Simulation summary

Calculations on the Co2MnSi(110) [Fm-3m]/Sb2S3(100) [Pnma] interface with r²SCAN+rVV10 yield a minimum atom–atom distance between film and substrate of 2.22 Å and an interfacial dipole of 0.259 eV.
With r²SCAN+rVV10, we obtain for the Ni3Si(100) [Pm-3m]/CaO(100) [Fm-3m] interface a minimum atom–atom distance between film and substrate of 2.10 Å and an interfacial dipole of 3.32 eV.
With r²SCAN+rVV10, we obtain for the ZrTe2(0001) [P-3m1]/LiI(110) [Fm-3m] interface a minimum atom–atom distance between film and substrate of 3.66 Å and an interfacial dipole of 0.110 eV.
With r²SCAN+rVV10, we obtain for the Y3Ge5(010) [Fdd2]/Bi2O3(010) [P2_1/c] interface a minimum atom–atom distance between film and substrate of 2.13 Å and an interfacial dipole of 0.110 eV.